Computed values

At the r2SCAN meta-GGA level, cation-codoped polar orthorhombic HfO2 containing Lu (6.25% of cation sites) and Ta (6.25% of cation sites) (0 GPa, Hf28Lu2Ta2O64 quasirandom supercell, single configuration, single domain, 1-axis on the long axis, 3-axis on the polarization vector as defined from cubic fluorite) (remark: not checked against measurements) shows a piezoelectric constant d33 of -1.5 pm/V, a piezoelectric constant d31 of -4.0 pm/V, a piezoelectric constant d32 of -1.7 pm/V, a piezoelectric constant d15 of -3.2 pm/V, a piezoelectric constant d24 of 6.9 pm/V and a piezoelectric constant d33,f of a clamped film (along c) of -3.17 pm/V.
According to r²SCAN+rVV10, wurtzite GaN with Zn on 16.7% of the cation sites and Hf on 16.7% of the cation sites (stress-free, one quasi-random Ga32Zn8Hf8N48 cell, single domain) (remark: this method missed its lab check) has a piezoelectric constant d33 of 8.9 pm/V, a piezoelectric constant d31 of -3.6 pm/V, a piezoelectric constant d15 of -3.6 pm/V and a piezoelectric constant d33,f of a clamped film (along c) of 5.88 pm/V.
At the HSE06 hybrid DFT level, polar orthorhombic (Pca21) HfO2 with Gd on 12.5% of the cation sites, Ge on 6.25% of the cation sites and compensating vacancies on 3.12% of the O sites (stress-free, one quasi-random Hf26Gd4Ge2O62 cell, single domain, axis 1 the long one and 3 along the polarization as counted from fluorite) (remark: not checked against measurements) shows a piezoelectric constant d33 of -1.1 pm/V, a piezoelectric constant d31 of -0.5 pm/V, a piezoelectric constant d32 of -1.2 pm/V, a piezoelectric constant d15 of 2.6 pm/V, a piezoelectric constant d24 of 14.2 pm/V and a piezoelectric constant d33,f of a clamped film (along c) of -1.65 pm/V.
According to HSE06 hybrid DFT, wurtzite AlN with In on 25% of the cation sites, with the dopants confined to every second basal plane (stress-free, Al36In12N48 cell, single domain) (remark: the same calculation in r2SCAN+rVV10 missed its lab check) has a piezoelectric constant d33 of 4.6 pm/V, a piezoelectric constant d31 of -2.2 pm/V, a piezoelectric constant d15 of -4.0 pm/V and a piezoelectric constant d33,f of a clamped film (along c) of 3.31 pm/V.
According to DFT (PBEsol), wurtzite Zn0.67Mg0.33O with Be on 8.33% of the cation sites (stress-free, one quasi-random Zn28Mg16Be4O48 cell, single domain) (remark: the same calculation in r2SCAN+rVV10 missed its lab check) has a piezoelectric constant d33 of 14.1 pm/V, a piezoelectric constant d31 of -6.5 pm/V, a piezoelectric constant d15 of -9.9 pm/V and a piezoelectric constant d33,f of a clamped film (along c) of 7.20 pm/V.
According to DFT (PBEsol), wurtzite Al0.83Sc0.17N doped with 2.08% In on the cation sites (no applied stress, one SQS realization with cell contents Al39Sc8InN48, uniformly poled (one domain)) (remark: the same calculation in r2SCAN+rVV10 missed its lab check) has a piezoelectric constant d33 of 11.7 pm/V, a piezoelectric constant d31 of -4.6 pm/V, a piezoelectric constant d15 of -3.3 pm/V and a piezoelectric constant d33,f of a clamped film (along c) of 7.44 pm/V.
At the r2SCAN meta-GGA level, wurtzite GaN co-doped with Zn (4.17% of cation sites) and Si (4.17% of cation sites) (no applied stress, one SQS realization with cell contents Ga44Zn2Si2N48, uniformly poled (one domain)) (remark: the same calculation in r2SCAN+rVV10 missed its lab check) shows a piezoelectric constant d33 of 2.4 pm/V, a piezoelectric constant d31 of -1.3 pm/V, a piezoelectric constant d15 of -2.9 pm/V and a piezoelectric constant d33,f of a clamped film (along c) of 1.81 pm/V.
At the r²SCAN+rVV10 level, charge-compensated Gd/Ti co-doped polar orthorhombic Hf0.5Zr0.5O2 (Pca2_1) with Gd on 12.5% and Ti on 6.25% of cation sites and vacancies on 3.12% of O sites (0 GPa, Hf13Zr13Gd4Ti2O62 quasirandom supercell, single configuration, single domain, 1-axis on the long axis, 3-axis on the polarization vector as defined from cubic fluorite) (remark: not checked against measurements; the polar phase is strongly distorted) shows a piezoelectric constant d33 of -1.3 pm/V, a piezoelectric constant d31 of -1.1 pm/V, a piezoelectric constant d32 of -0.8 pm/V, a piezoelectric constant d15 of 0.4 pm/V, a piezoelectric constant d24 of 9.7 pm/V and a piezoelectric constant d33,f of a clamped film (along c) of -1.91 pm/V.
According to DFT-LDA, Si-doped wurtzite Al0.75Sc0.25N with Si on 12.5% of cation sites and charge-compensating vacancies on 4.17% of cation sites (no applied stress, one SQS realization with cell contents Al28Sc12Si6N48, uniformly poled (one domain)) (remark: the same calculation in r2SCAN+rVV10 missed its lab check) has a piezoelectric constant d33 of 16.4 pm/V, a piezoelectric constant d31 of -5.7 pm/V, a piezoelectric constant d15 of -2.6 pm/V and a piezoelectric constant d33,f of a clamped film (along c) of 10.53 pm/V.
At the r2SCAN meta-GGA level, polar o-Hf0.5Zr0.5O2 with 3.12% of the cations replaced by Sr and 1.56% of the O sites left vacant as compensation (0 GPa, Zr16Hf15SrO63 quasirandom supercell, single configuration, single domain, 1-axis on the long axis, 3-axis on the polarization vector as defined from cubic fluorite) (remark: not checked against measurements) shows a piezoelectric constant d33 of -1.7 pm/V, a piezoelectric constant d31 of -3.3 pm/V, a piezoelectric constant d32 of -2.9 pm/V, a piezoelectric constant d15 of -3.7 pm/V, a piezoelectric constant d24 of 6.9 pm/V and a piezoelectric constant d33,f of a clamped film (along c) of -3.53 pm/V.
According to r²SCAN+rVV10, polar orthorhombic (Pca21) ZrO2 with Ga on 6.25% of the cation sites and Ta on 6.25% of the cation sites (stress-free, one quasi-random Zr28Ga2Ta2O64 cell, single domain, axis 1 the long one and 3 along the polarization as counted from fluorite) (remark: not checked against measurements) has a piezoelectric constant d33 of -2.5 pm/V, a piezoelectric constant d31 of -5.6 pm/V, a piezoelectric constant d32 of -3.3 pm/V, a piezoelectric constant d15 of -4.7 pm/V, a piezoelectric constant d24 of 11.0 pm/V and a piezoelectric constant d33,f of a clamped film (along c) of -4.98 pm/V.
According to r²SCAN+rVV10, wurtzite Al0.67Sc0.33N in which Zn replaces 8.33% of the cations and O replaces 8.33% of the anions (no applied stress, one SQS realization with cell contents Al28Sc16Zn4N44O4, uniformly poled (one domain)) (remark: this method missed its lab check) has a piezoelectric constant d33 of 30.4 pm/V, a piezoelectric constant d31 of -10.3 pm/V, a piezoelectric constant d15 of -2.2 pm/V and a piezoelectric constant d33,f of a clamped film (along c) of 16.00 pm/V.